DFT results

rhombohedral PdPtSTe (R3m, #160) by r2SCAN+D3(BJ) → D(E) averaged from about 0.2 eV below to about 0.2 eV above E$_F$ 0.528 states/eV per atom, average electron speed at the Fermi level 6.441 10⁵ m/s
hexagonal titanium molybdenum nitride (TiMoN$_2$) (P$\bar{6}$m2, #187), (11$\bar{2}$0)-oriented surface, slab thickness = 4.3 Å by DFT (PBE) → D(E) averaged from about 0.2 eV below to about 0.2 eV above E$_F$ 0.661 states/eV per atom